First-principles data

formula & case & method & remark & ⁷¹Ga quadrupole coupling constant (C_Q) [MHz] & EFG tensor asymmetry \\
\hline
low-density a-InGaZnO4 (ρ = 5.53 g/cm³) & Ga atom (bonded to 4 O; 3.23 Å from the defect) at interstitial H (charge -1; as H on metal; nearest metals In at 1.9 Å, In at 2.0 Å, Zn at 2.2 Å, Ga at 3.2 Å and Zn at 3.3 Å) & r2SCAN meta-GGA & such values missed their lab check; a learned potential made the glass; usually not the lowest form at this charge & -10.4 & 0.48 \\
non-crystalline In–Ga–Zn oxide with [In]:[Ga]:[Zn] = 1:3:2 & Ga atom (neighbours O at 1.86, 1.93, 1.96 and 2.06 Å; H at 1.76 and 2.15 Å; nearest metal Zn at 2.86 Å; 1.76 Å from the defect) at an O vacancy holding two H (charge 0; as two H on metals; the missing O was bonded to 2 In and 1 Ga; nearest metals In at 1.8 Å, Ga at 1.8 Å, In at 2.3 Å, Ga at 3.1 Å and Ga at 3.2 Å) & r2SCAN meta-GGA & such values missed their lab check; a learned potential made the glass & -8.0 & 0.53 \\